DFT results

At the r²SCAN level, CaLa2Mg2 (Cmcm) shows an EFG V_zz (Ca) of 1.28 ×10²¹ V/m², a Ca quadrupolar asymmetry parameter η_Q of 0.70, an absolute value of eQV_zz/h at the calcium nucleus of 1.26 MHz and a max. NQR freq. (Ca) of 0.256 MHz.

According to r2SCAN+rVV10, NaPb2CeTe4 (P2/m) has an EFG V_zz (Na) of 0.08 ×10²¹ V/m², a Na quadrupolar asymmetry parameter η_Q of 0.27, an absolute value of eQV_zz/h at the sodium nucleus of 0.201 MHz and a max. NQR freq. (Na) of 0.102 MHz.

At the r²SCAN level, Zr2Cr4Al3C3 (C2/c, monoclinic) shows an EFG V_zz (Zr) of -1.75 ×10²¹ V/m², a Zr quadrupolar asymmetry parameter η_Q of 0.46, an absolute value of eQV_zz/h at the zirconium nucleus of 7.45 MHz and a max. NQR freq. (Zr) of 2.15 MHz.

At the r²SCAN level, SrZr3N4 (P63/mmc, hexagonal) shows an EFG V_zz (Sr) of -14.8 ×10²¹ V/m², a Sr quadrupolar asymmetry parameter η_Q of 0.00, an absolute value of eQV_zz/h at the strontium nucleus of 109 MHz and a max. NQR freq. (Sr) of 18.1 MHz.